{"compound": "Rb₄BeP₂", "space_group": "R3̄m", "method": "DFT-HSE06", "volume [Å³/atom]": 36.3}
{"compound": "Sc₆As₂SeS₃", "space_group": "C2", "method": "DFT-PBEsol", "volume [Å³/atom]": 18.4}